Computed values

* gaseous TiF4(NCMe), name: (acetonitrile)tetrafluorotitanium: CCSD(T)//ωB97X-D3(BJ) (remark: not checked against measurements; a large triples correction) VDE of the anion (dissociated into weakly bound fragments) 3.13 eV
* a-InZnO (In:Zn = 2:1), O atom (bonded to 3 In; to 3 In and 1 Zn without the defect; 3.72 Å from the defect) at an O vacancy (charge +2; the missing O was bonded to 3 In; nearest metals In at 2.3 Å, In at 2.3 Å, In at 2.4 Å, Zn at 3.1 Å and In at 3.6 Å): r2SCAN meta-GGA (remark: not checked against measurements; a learned potential made the glass; without the cell's charged background, about 0.2 eV higher per unit of positive charge; with the core hole its sign may differ) O 1s binding energy shift in the initial-state approximation, relative to the O mean in the pristine film 0.10 eV, defect-induced initial-state shift in the O 1s binding energy of the same atom -0.03 eV
* reaction Sc(MeCp)3* → Sc(cyclo[C(CH2)CHCHCHCH])(MeCp)2* + H* on Al/Sc-terminated Al3Sc(111) precovered with 3.4 C2H5 per nm², lateral cell area: 2.03 nm²: harmonic transition-state theory on RPBE//rev-vdW-DF2 (remark: the surface itself rearranges; the layer rearranges into a higher form than its reference, and a lower one may exist; any barrier to entering the layer is left out; may be too fast, as any rise to the separated fragments isn't counted) log10 of the reactive uptake coefficient at 300 °C, excluding site blocking by the layer -31.3
* GaN, S_N–Va_Ga, charge state -2, Cs symmetry: HSE06 at r2SCAN's lattice ⟨d(S–Ga)⟩ over 3 Ga neighbors of the defect S 2.249 angstrom
* amorphous In-Ga-Zn oxide (In:Ga:Zn = 1:2:1), O atom (neighbours Zn at 1.87 Å (which has 4 O), Ga at 1.90 Å (3 O), In at 2.04 Å (5 O); 3.27 Å from the defect) at an O vacancy (charge 0; the missing O was bonded to 2 Ga and 1 Zn; nearest metals Zn at 1.6 Å, Ga at 1.7 Å, Ga at 2.3 Å, Ga at 2.8 Å and Zn at 3.7 Å): r2SCAN with a full core hole (remark: such values missed their lab check; a learned potential made the glass) O K-edge XAS onset shift vs. the same atom in the defect-free structure -0.19 eV, shift in the center of gravity of the O K-edge absorption relative to the same atom without the defect 0.20 eV
* the reaction H2* + Cl* → HCl* + H* on Al-terminated Ni2Al3(10-11): r2SCAN+rVV10//rev-vdW-DF2 (remark: not checked against measurements) reaction energy with each species adsorbed separately 1.46 eV
* single rhodium atom in place of Si in the top plane of the Ru/Si-terminated CsCl-type RuSi (110) surface: BEEF-vdW on rescaled rev-vdW-DF2 geometries (remark: the same calculation in rev-vdW-DF2 missed its lab check on pure metals) substitution energy of Rh for Si relative to bulk Rh and bulk Si 1.65 eV, segregation energy E_seg with respect to the same type of site at a depth of 4.2 Å (negative if this site is favoured) -0.50 eV
* a-InZnO (In:Zn = 5:1), O atom (bonded to 3 In and 1 Zn; 3.83 Å from the defect) at an O vacancy (charge +2; the missing O was bonded to 3 In; nearest metals In at 2.2 Å, In at 2.4 Å, In at 2.7 Å, Zn at 2.9 Å and In at 3.4 Å): HSE06 on r2SCAN geometries (remark: such values missed their lab check; a learned potential made the glass) NQCC C_Q for ¹⁷O 2.38 MHz
* 3C-SiC (F-43m), Ir on Si's site, 3C polytype, charge 0, spin 1/2, about Cs symmetry, nucleus: Si with 4 C at 1.88 to 1.91 Å, 3.1 Å from the atom with the most spin: PBEsol on HSE06 geometries (remark: probably depends on the cell's size) spin density integrated over the atom's Voronoi cell 0.007 electrons
* loss of one H atom from adsorbed CH3CH2OH to the Ru(0001) surface, leaving CH2CH2OH* and H*, at a fluorine precoverage of 11.8 atoms per nm², lateral cell area: 1.02 nm²: RPBE//rev-vdW-DF2 (remark: not checked against measurements) reaction energy with each species adsorbed separately 2.18 eV
* rutile-phase TiO2 containing 1 Lu in place of Ti and 1 F in place of O per 16 formula units, lowest in energy of the arrangements tried, relaxed to σij = 0, Cm space group: r2SCAN+rVV10 (remark: not checked against measurements; the rutile cell can't hold a distortion that may lower it; 4f levels left out) normalized projection of the VBM onto O atoms 0.97, CBM Ti fraction 0.95, CBM O fraction 0.05
* interstitial Ti inside the layer of free-standing monolayer TiS3: HSE06 hybrid DFT (remark: the same atoms are lower as another defect; the spin is unsure; such sites, shapes and spins missed their lab check) net spin magnetic moment (q = +1) 3 μB
* reaction Zr(N(CH3)2)4* → Zr(N(CH3)2)3* + N(CH3)2* on Al-terminated D023-ZrAl3(110): harmonic transition-state theory on RPBE//rev-vdW-DF2 lg(k_fwd/s⁻¹) at 200 °C 10.0, lg(k_fwd/s⁻¹) at 300 °C 10.5, lg(k_fwd/s⁻¹) at 400 °C 10.8, base-10 logarithm of the per-site reverse rate constant in s⁻¹ at 300 °C and unit coverages -1.8, log₁₀ of the surface reaction probability per collision from the gas phase at 300 °C -12.5
* beta-Ga2O3 (C2/m), K on Ga's site, charge -1, spin 1/2, on the Ga site with 6 O at a mean 2.00 Å, about C1 symmetry, nucleus: Ga with 4 O at 1.81 to 1.91 Å, 1.91 Å from the atom with the most spin: PBEsol on HSE06 geometries (remark: this charge is never the stable one; the isotropic part lacks core polarization) ⁶⁹Ga isotropic hyperfine coupling -62.2 MHz, anisotropic part (A∥ − a_iso)/2 of the ⁶⁹Ga hyperfine interaction 1.48 MHz
* wurtzite ZnO(10-10) bearing 11.9 F per nm² after fluorination, I atom (in H2ISi; bonded to Si) of reacted SiH2I2 (split into FH2ISi (with F from the slab, with no bond to the surface) and I (on Zn)), surface concentration Γ = 0.75 nm⁻²: r2SCAN on r2SCAN+rVV10 geometries (remark: the surface is metastable, as it has a lower form; other products may be lower) Bader effective charge of iodine in the ground state -0.57 e, net Bader charge of the core-ionized iodine atom, core-hole charge included 0.15 e, number of electrons gained by the adsorbate on core-hole formation from Bader analysis, which overestimates the charge transfer 0.15
* inward hopping of F atoms at the CoSi2(110) surface with Co/Si termination, 1.2 F atoms per nm², from the lowest-energy adsorption site to the lowest-energy subsurface site at depth ≤ 2.15 Å: BEEF-vdW + harmonic transition-state theory on rescaled rev-vdW-DF2 geometries and vibrations (remark: not checked against measurements) log₁₀[k(200 °C)/s⁻¹] -34.1, log₁₀[k(300 °C)/s⁻¹] -26.0, log₁₀[k(400 °C)/s⁻¹] -20.3
* [VO(H2O)5]²⁺ + C2O4²⁻ = [VO(C2O4)(H2O)3] + 2 H2O (aqueous), ligand, in any protonation state: oxalate: ωB97M-V/SMD//B3LYP-D4 with 12 explicit outer waters (remark: this method missed its lab check; the method's mean absolute error on like measurements is 2.5 log units; a structure keeps a stray imaginary mode) log₁₀ K_bind (25 °C) 11.1, standard Gibbs energy of reaction (ΔrG°) at 25 °C -63.5 kJ/mol
* clean W(110), Co atom (bonded to 7 C, and to W of the surface) of intact adsorbed CoCp(CO)2, surface concentration Γ = 0.88 nm⁻²: r2SCAN+rVV10 (remark: at best metastable, as a reacted form is lower) d_min(Co–C) 1.92 angstrom, d_max(Co–C) 2.09 angstrom, Co–W bond length to the surface 2.60 angstrom, perpendicular height above the outermost heavy atom of the adsorbate-free substrate 2.2 angstrom
* reaction MoCp2Cl* + AlH3Cl* → MoHCp2Cl* + AlH2Cl* on Mo(110): optB88-vdW//rev-vdW-DF2 (remark: this method puts whole depositions too far uphill; an adsorbate's ring lies on the surface, and has nearly left its metal; a bond is so stretched that an adsorbate may be little more than its pieces) reaction energy with each species adsorbed separately -0.52 eV
* near-interfacial V_O defect with one H atom added, a-Al2O3 on a-SiO2, 0.5 Å into the a-SiO2 from interface 1: TASK (remark: one site in one model; the passivant doesn't stay bonded at the defect; includes a wider rearrangement of the stack; an unsure charge correction; its depth differs with its charge; the same calculation in HSE06 missed its lab check) Et − Ev (+3/+1), a-Al2O3 1.14 eV
* diamond (C), B_C–Mg_C, charge 0, spin 1/2, about Cs symmetry, nucleus: C with 4 C at 1.48 to 1.55 Å, 1.48 Å from the atom with the most spin: HSE06 hybrid DFT ¹³C Fermi contact term a -17.3 MHz, anisotropic ¹³C HFC A_aniso (A∥ = A_iso + 2A_aniso) 1.43 MHz, spin density integrated over the atom's Voronoi cell -0.001 electrons, s-orbital spin population in the atom's PAW sphere -0.003 electrons, net p-electron spin within the atom's projector augmented-wave sphere -0.007 electrons
* reaction Sc(Me-amd)3(g) + SiH2Cl2(g) → ScSi(s) + 3 CH3NC(CH3)NCH2(g) + 3/2 H2(g) + 2 HCl(g), Me-amd: N,N'-dimethylacetamidinate: ωB97M-V with measured sublimation enthalpies and rev-vdW-DF2's formation energy of the solid (remark: this method missed its lab check) ΔH(298 K) of reaction 7.93 eV
* gaseous Ge(NH2)(dmamp), name: amido(1-dimethylamino-2-methyl-2-propoxo)germanium: ωB97X-D3(BJ) net Hirshfeld charge on the Ge atom 0.20 e, net Hirshfeld charge on the amido (NH2) group -0.17 e, Hirshfeld charge on the 1-dimethylamino-2-methyl-2-propoxo ligand -0.04 e
* perovskite BaZrO3 supercell of 8 formula units with 1 Zr replaced by Y and another 1 by Ta, stress-free P4/m structure, most stable ordering found, pseudocubic frame with a ≤ b ≤ c: PBEsol on r2SCAN+rVV10 geometries (remark: not checked against measurements) a-axis Born effective charge averaged over the Ba atoms 2.71 e, mean barium dynamical effective charge along the b axis 2.71 e, mean Born effective charge Z*cc of Ba 2.82 e, a-axis Born effective charge averaged over the Zr atoms 6.04 e, mean zirconium dynamical effective charge along the b axis 6.04 e, mean Born effective charge Z*cc of Zr 6.07 e
* the reaction Rh(cyclo[CCH2CH2CHCHCH2CH2CH])(Cp)* → Rh(Cp)* + cyclo[CCH2CH2CHCHCH2CH2CH]* on Rh(100): harmonic transition-state theory on optB88-vdW//rev-vdW-DF2 (remark: the same calculation in rev-vdW-DF2 missed its lab check on barriers; the barrier may be too low, as DFT didn't follow the whole path; the barrier may be far too high, as the path may not begin at the reactant's lowest pose) base-10 logarithm of the per-site reverse rate constant in s⁻¹ at 300 °C and unit coverages 4.6
* bixbyite Dy2O3, Pd_i: DD-RSH-CAM (remark: a further charge may be stable; a lower state may be missing; this method missed its lab check) upper limit of the stable charge-state range 4 e, lowest stable defect charge state -2 e
* N5Ta4 (No. 87), In_N, most favorable crystallographically distinct site: PBEsol on r2SCAN geometries (remark: not checked against measurements) E_sol(In) vs. bulk In and N2 6.09 eV
* a-GaZnO (Ga:Zn = 1:5), Zn atom (bonded to 4 O at 1.92 to 2.06 Å), quenched sample no. 7, free of defects: HSE06 on r2SCAN geometries (remark: such values missed their lab check; a learned potential made the glass) ⁶⁷Zn C_Q -13.1 MHz
* clean Al(111), band of the Al-Cl stretch of Cl bonded to Al (one mode per cell) at the reacting site after the step MoCl4* → MoCl3* + Cl* (earlier: MoCl5 dissociates at its bond to Cl), A_cell = 1.1 nm²: r2SCAN+rVV10 (remark: such values missed their lab check in r2SCAN+rVV10; the product may have lower forms) band position (harmonic approximation) 520 cm-1
* SiO2 on Si0.75Ge0.25(110) strained to Si, Si dangling bond (backed by three Si, a centre of the Pb family) near the interface, 0.7 Å into the Si0.75Ge0.25 from interface 2, total charge -1, reaction: Si-H → H in one of that atom's back bonds: HSE06 hybrid DFT (remark: one path at one site in one model; the end is hardly a minimum; a carrier stays in the bands, so the reacting atoms have another charge; this method missed its lab check) reverse barrier 0.00 eV, energy difference between final and initial states, E_f − Ei 1.99 eV
* HfO4Zr (No. 7), N_i, overall spin moment 0 μB when the defect charge is -1, 1 μB when it is -2: HISS (remark: one charge is never the lowest (negative U)) configuration coordinate displacement ΔQ for the -1/-2 transition 3.46 amu^½ Å, largest atom displacement on changing charge state, -1/-2 0.42 angstrom
* amorphous In-Ga oxide (In:Ga = 2:1), In atom (bonded to 6 O; 3.85 Å from the defect) at an O vacancy (charge +2; the missing O was bonded to 4 In; nearest metals In at 2.3 Å, In at 2.4 Å, In at 2.5 Å, In at 2.8 Å and In at 3.0 Å): HSE06 on r2SCAN geometries (remark: such values missed their lab check, which had only other elements; a learned potential made the glass; the sign means little, as η is near 1) ¹¹⁵In nuclear quadrupole coupling constant (C_Q) -274 MHz